r²SCAN with hybrid band edges predicts that Al0.8In0.2O1.5 on 4H-SiC (remark: a learned potential made the glass) has a VBO (hole barrier) of 2.892 eV. r²SCAN+rVV10 predicts that RuAl(110) on ZrO2(100) (polar orthorhombic hafnia structure) has a separation between the metal and substrate slabs of 1.59 Å. HSE06 + spin-orbit coupling predicts that In0.25Al0.75As0.6875Sb0.3125/InAlAs (In fraction 0.4375) on a (001) In0.5Al0.5As substrate has a barrier height for electrons going from In0.25Al0.75As0.6875Sb0.3125 to In0.4375Al0.5625As of -0.336 eV, a barrier height for holes going from In0.25Al0.75As0.6875Sb0.3125 to In0.4375Al0.5625As of 0.308 eV, a calculated bandgap of In0.25Al0.75As0.6875Sb0.3125 of 1.572 eV and a calculated bandgap of In0.4375Al0.5625As of 1.544 eV. r²SCAN+rVV10 gives the Ti5Si3(10-10) [P63/mcm]/ZrSi(001) [Cmcm] interface a work of separation of 3.28 J/m^2, a shortest film–substrate distance of 2.44 Å and a contact potential difference Φ(Ti5Si3) − Φ(ZrSi) of 0.19 eV. r2SCAN meta-GGA predicts that a-SiO2/largely crystalline HfO2 with a dipole layer of mixed oxide, 75% Y plus 25% Sc (remark: a learned potential made the glass) has a Vt shift of -0.371 V, an added thickness of 2.417 Å and an excess energy per cation over the crystalline oxide of 0.015 eV. r²SCAN+rVV10 with HSE06 band edges predicts that F-43m HfPdSn(110) on Fd-3m Si(110) has a barrier height for holes going from HfPdSn to Si of 0.20 eV and a barrier height for electrons going from Si to HfPdSn of -0.34 eV. r²SCAN+rVV10 with HSE06 band edges predicts that a CaMg2Sb2(10-11) [P-3m1]/MgF2(101) [P42/mnm] junction has a barrier height for holes going from CaMg2Sb2 to MgF2 of 7.40 eV and a barrier height for electrons going from MgF2 to CaMg2Sb2 of -1.06 eV. r²SCAN+rVV10 with HSE06 band edges predicts that the MnBi(10-10) [P63/mmc]/LiCl(100) [Fm-3m] interface (remark: this method failed a lab check: a barrier's change between two metals on one substrate) has an n-type SBH of 4.31 eV and a p-type SBH of 3.59 eV. r²SCAN+rVV10 predicts that the AcTe2Se bilayer has a normal stiffness of 50.3 GPa/nm, an in-plane interlayer spring constant per unit area (k∥) of 12.8 GPa/nm and an interlayer gap d_gap (nucleus to nucleus) of 3.771 Å. r²SCAN+rVV10 with HSE06 band edges gives Sc2Si2O7(110) covered by Pd(001) an n-type SBH of 2.50 eV. r²SCAN+rVV10 with HSE06 band edges predicts that an YOF(0001) [R-3m]/BaS(100) [Fm-3m] junction has a barrier height for holes going from YOF to BaS of -2.35 eV and a barrier height for electrons going from BaS to YOF of 1.25 eV. r²SCAN+rVV10 gives the Hf3Al3C5(0001) [P63/mmc]/Ag2MoO4(111) [Fd-3m] interface a shortest film–substrate distance of 1.78 Å and an interface dipole Δ of -1.44 eV. r²SCAN+rVV10 gives the HfN(100) [Fm-3m]/CuS2(100) [Pa-3] interface a work of separation of 2.39 J/m^2, a shortest film–substrate distance of 2.44 Å and a contact potential difference Φ(HfN) − Φ(CuS2) of -3.14 eV. r²SCAN+rVV10 gives the Ge(110) [Fd-3m]/CaTiO3(001) [Pnma] interface a work of separation of 1.14 J/m^2, a shortest film–substrate distance of 1.92 Å and an interface dipole Δ of 1.30 eV. r²SCAN+rVV10 predicts that P-4m2 CdZnTe2(100) [zincblende (110)] on F-43m GaSb(110) (remark: not checked against measurements) has a barrier height for holes going from CdZnTe2 to GaSb of -0.63 eV and a barrier height for electrons going from GaSb to CdZnTe2 of 0.19 eV. r2SCAN meta-GGA predicts that crystalline Re3Mo on amorphous Al2O3 with 7 O/nm² between them (remark: a learned potential made the glass) has an electrode work function (WF) after interface cleavage of 5.428 eV and an unrelaxed work of adhesion of 1.369 J/m^2.